Simulation summary

| crystal | space group | theory | result |
|---|---|---|---|
| LuTl3 | Pm-3m | r2SCAN | Drude plasma energy ħΩ_p 7.02 eV; √⟨v_F²⟩ 10.1 ×10⁵ m/s; ρλ 10.8 ×10⁻¹⁶ Ω m² |
| Al₃Cu₂MnTi₃ | P-62m | r2SCAN | lightness in the CIE L*a*b* color space 80; a* coordinate in CIELAB color space 1; CIELAB b* (+ yellow, − blue) 6; chroma (C*_ab) 6 |
| SnTiO₃ | P2₁/m | r²SCAN+rVV10 | electron effective mass m_e* along the b direction 1.9 m_0; m_e* at 5° from c 3.7 m_0; m_n* at 5° to the bc-plane normal 22 m_0 |
| Pt₃Pd₁₃ | Amm2 | HSE06 | calculated band-gap energy 0.00 eV |
| InAu₄GeSb₂ | Fmmm | r2SCAN | Ge 4s orbital occupancy per atom 1.8; centroid of the occupied Ge 4s PDOS (E_F = 0) -8.00 eV; Ge 4p orbital occupancy per atom 2.6; centroid of the occupied Ge 4p PDOS (E_F = 0) -3.37 eV; Sb 5s orbital occupancy per atom 1.8; centroid of the occupied Sb 5s PDOS (E_F = 0) -9.32 eV |
| VAg₃KTe₄ | R3m | r²SCAN+rVV10 | calculated band gap in the semiconducting spin channel 1.68 eV |
| ZnTiZrHf | P4mm | r2SCAN | EFG V_zz (Zn) -2.24 ×10²¹ V/m²; asymmetry parameter η of the Zn EFG tensor 0.00; Zn quadrupolar coupling constant C_Q (absolute value) 6.62 MHz; maximum zinc nuclear quadrupole resonance (NQR) frequency 1.99 MHz |
| Mo₃UCs₂O₁₂ | P2/c | r²SCAN+U | effective valence band density of states (300 K) 6.7e+19 per cm³; energy separation to the next valence band of the same spin 0.18 eV; energy separation between the spin-up and spin-down valence-band maxima 0.39 eV |